[WC] scandium boride Sc3B4 (Immm, #71): electronic density of states near the Fermi level (within about 0.2 eV) = 0.558 states/eV per atom
[DD-r2SCANH] Cd2Si3GeO10 (P-1, #2): theoretical band gap = 6.32 eV
[r²SCAN] MgCdZnTeO6 (R3, #146): lowest optical-branch frequency at the BZ center (negative for an imaginary mode) = 114.9 1/cm, relative permittivity ε_r (electronic contribution, averaged over directions) = 3.844, long-wavelength index of refraction (isotropic average) = 1.960, signed birefringence (n_ε − n_ω) = -0.057
[PBEsol] Sc3GaSe4Te2 (C2, #5): Debye temperature from elastic constants = 219.9 K
[r²SCAN] Hf3ZrCN3 (I4mm, #107): average volume per atom = 11.9 Å^3/atom
[r²SCAN] gallium aluminum nitride Ga2AlN3 (Imm2, #44), -1% biaxial strain in the (001) plane: E(ε) − E(0) = 2.136 meV per atom, ⟨σ_∥⟩ (tension positive) = -2.959 GPa
[HSE06] Nb4VCrC2N4 (Cm, #8), +3% biaxial strain in the (100) plane: theoretical band gap = 0.00 eV
[ωB97X] barium calcium arsenide BaCa2As2 (P-3m1, #164), on the lattice of BaCa2P2: theoretical minimum vertical band gap = 6.453 eV
[LDA] sodium silver titanium sulfide NaAg3TiS4 (P-43m, #215) (remark: doubtful: it includes the strain energy of another functional's geometry): formation energy = -0.75 eV atom⁻¹
[PBEsol] Y-Ir-Cu compound Y2Ir2Cu (Immm, #71), -1.5% uniaxial strain along [010]: lowest optical-branch frequency at the BZ center (negative for an imaginary mode) = 90.49 1/cm
[TM] yttrium titanium nitride YTiN (P4/nmm, #129): formation energy = -1.20 eV atom⁻¹
[LDA] Ca4N2BrI (R-3m): average volume per atom = 20.4 Å^3/atom